Crystal	Symmetry	Case	Theory	Heat of formation [eV atom⁻¹]	measured
ZrCl<sub>4</sub>	P2/c	-	MACE-MPA-0 (a learned potential that was trained on PBE), at its own relaxed structure and not DFT's	-1.78	formation enthalpy -233 kcal/mol, or -2.02 eV/atom (298 K)
periclase (MgO)	-	on the r2SCAN structure	RPA	-3.07	formation enthalpy -602 kJ/mol, or -3.12 eV/atom (298 K)